Task: estimate the r2SCAN meta-GGA result for H interstitial in an amorphous Ga-Sn mixed oxide (Ga:Sn = 1:1 by moles of metal) (+1 charge state, Ga–OH–Sn hydroxyl, d(Ga–O) = 1.87 Å, d(Sn–O) = 2.07 Å, d(H···O) = 1.78 Å to the next O) (remark: a learned potential made the glass; this method's wavenumbers just missed their lab check).
Answer: harmonic O-H stretch wavenumber 3480 cm-1, O-H bond length 0.977 Å and Bader charge of H 0.65 e

Q: What does r2SCAN meta-GGA give for interstitial H in amorphous In-Al oxide (In:Al = 2:1) (charge -1, as a hydroxyl whose O is bonded to Al at 1.93 Å, In at 2.15 Å, with the next O 1.76 Å from H) (remark: a learned potential made the glass; this method's wavenumbers just missed their lab check)?
A: The harmonic O-H stretch wavenumber is 3235 cm-1, the O-H bond length is 0.988 Å and the Bader charge of H is 0.61 e.

Task: estimate the r2SCAN meta-GGA result for hydrogen interstitial (H_i) in a-In-W-Zn-O with In:W:Zn = 3:1:2 (hydroxyl O bridging two In at 2.15 and 2.63 Å and one W at 2.17 Å, 1.88 Å between H and the next-closest O, defect in the +1 state) (remark: a learned potential made the glass; this method's wavenumbers just missed their lab check).
Answer: harmonic O-H stretch wavenumber 3405 cm-1, O-H bond length 0.982 Å and Bader charge of H 0.62 e

Q: What does r2SCAN meta-GGA give for H interstitial in an amorphous In-Si mixed oxide (In:Si = 5:1 by moles of metal) (charge state -1, H forms a hydroxyl on an O with three In neighbours (2.22, 2.26, 2.39 Å), nearest other O 1.76 Å from H) (remark: a learned potential made the glass; this method's wavenumbers just missed their lab check)?
A: The harmonic O-H stretch wavenumber is 3406 cm-1, the O-H bond length is 0.981 Å and the Bader charge of H is 0.61 e.

Q: What does r2SCAN meta-GGA give for H interstitial in amorphous SnO$_2$ (q = +1, O–H group with O–Sn = 2.04, 2.08 Å and H···O = 1.69 Å to the next O) (remark: a learned potential made the glass; this method's wavenumbers just missed their lab check)?
A: The harmonic O-H stretch wavenumber is 3050 cm-1, the O-H bond length is 0.998 Å and the Bader charge of H is 0.64 e.